Calculated properties

triclinic Sc5GeTe5 (space group P-1, triclinic) by BEEF-vdW => electronic density of states near the Fermi level (within about 0.4 eV) 0.334 states/eV per atom
SbAs3Ag4Se8 (space group R-3m) by PET-OMat-S (machine-learned potential) => volume per atom 22 Å³ per atom
SbAsTe3 (space group Pnma), sheet, 2 layers by sX-LDA => calculated lowest direct bandgap 1.010 eV
tetragonal CoNiAl2 (space group P4/mmm, tetragonal) by r²SCAN (remark: doubtful) => orbital contribution to the magnetic moment of the most magnetic element 0.017 μB
(100)-oriented tetragonal BaRuIrAs2 surface (space group I-4m2, tetragonal), 8.2 Å film by r²SCAN => E_surf 1.2 J/m²
ZrTa3C4 (space group I4/mmm), neutral Ta vacancy (site 2 of 2), 32-atom cell, from the pure elements by r²SCAN => defect formation enthalpy ΔH_f 4.6 eV
trigonal YScCu (space group P31m, trigonal), neutral missing Y atom, 27-atom cell by DFT-LDA => electronic density of states near the Fermi level (within about 0.4 eV) 1.025 states/eV per atom
cubic ordered Mg0.25Zn0.75Se (space group P-43m, cubic), neutral missing Zn atom, 32-atom cell by HISS => calculated max. energy gap near E_F 2.913 eV, calculated energy of the lowest unoccupied state relative to the highest occupied state 0.000 eV
(100)-oriented orthorhombic Mg2CdSe2Te surface (space group Cmc2_1, orthorhombic), 19.6 Å film by PBEsol+D3 => CBM depth below vacuum 3.6 eV
(111)-oriented cubic niobium surface (space group Fd-3m, cubic), 15.4 Å film by HSE => work function Φ 4.1 eV; vs experimental value: Nb (bcc, Im-3m): work function = 4.36 eV (single crystal, (111) face)
(100)-oriented monoclinic TiRuO3 surface (space group P2_1/m, monoclinic), 10.4 Å film by GGA-PBEsol => ionization potential 5.5 eV
L12 FePd3 by HSE03 => electronic density of states near the Fermi level (within about 0.4 eV) 0.444 states/eV per atom, spin polarisation in the vicinity of the Fermi level -32.96 %, largest local magnetic moment (spin contribution) 3.837 μB; vs experimental value: ordered moment = 2.7 μB (Cu3Au type, for Fe)
trigonal RbFeO6I (space group P312, trigonal) by CHGNet 0.3.0+D3(BJ) (machine-learned potential) => Hill-averaged shear modulus G_H 9.62 GPa, E_Hill 26.92 GPa, elastic stiffness c11 80.16 GPa, elastic stiffness c12 67.09 GPa, elastic stiffness c13 27.93 GPa, elastic stiffness c33 43.64 GPa
monoclinic Hf5TiN5 (space group C2/m, monoclinic) by HSE12s => electronic density of states near the Fermi level (within about 0.4 eV) 0.329 states/eV per atom
orthorhombic Ta2Nb2W5 (space group Immm, orthorhombic) by GGA-PBEsol => electronic density of states near the Fermi level (within about 0.4 eV) 0.632 states/eV per atom, ΔE_mix vs. I4/mmm Nb4W5 and I4/mmm Ta4W5 -0.981 meV/atom
rhombohedral Ba4N2HBr (space group R-3m, rhombohedral) by GGA-PBEsol => volume per atom 26 Å³ per atom
trigonal YGa3Al2 (space group P-3m1, trigonal) by MACE-MPA-0 (machine-learned potential) => lowest zone-center optical phonon frequency (negative if imaginary) 81.41 cm-1
(11-20)-oriented trigonal Sc3Sb2S surface (space group P-3m1, trigonal), 5.9 Å film by DFT-LDA (remark: doubtful: it includes the strain energy of another functional's geometry) => E_surf 1.3 J/m²
cubic Ba2LaFeO6 (space group Fm-3m, cubic), Rb-for-Ba substitution, 1 in 8 by r²SCAN (remark: not the ground state) => net spin magnetization integrated over the cell 13 μB, largest local magnetic moment (spin contribution) 2.524 μB
rhombohedral Ti3Mo2 (space group R-3m, rhombohedral) by rVV10 (remark: doubtful: it includes the strain energy of another functional's geometry) => enthalpy of formation -0.1 eV/atom
monoclinic Nb5AsTe2 (space group Cm, monoclinic), close pair by HSE (remark: doubtful: it includes the strain energy of another functional's geometry) => E(pair) − E(isolated defects) 0.084 eV
(100)-oriented tetragonal YPd2Ge2 surface (space group I4/mmm, tetragonal), 4.2 Å film by r²SCAN => mean distance to the closest neighbouring atom 2.537 angstrom, film thickness measured between the outermost atomic centers 2.715 angstrom, shortest interatomic distance d_min 2.464 angstrom
triclinic TaNb2Si5Ge (space group P1, triclinic) by PET-OMAD-S (machine-learned potential) => Hill-averaged shear modulus G_H 119.0 GPa, E_Hill 287.9 GPa, highest phonon frequency at q = 0 for the cell used in the calculation 383.2 cm-1, ΔE_mix vs. C222 TaNb2Ge6 and C222 TaNb2Si6 6.589 meV/atom, Poisson's ratio (Hill) 0.209, longitudinal sound velocity v_l (polycrystalline) 6.649 km s⁻¹
Sc2CuS, film, in (110) orientation,, about 10 Å thick (on the ordered crystal's own axes), with Lu for the outermost Sc by HSE => electronic density of states near the Fermi level (within about 0.2 eV) 0.493 states/eV per atom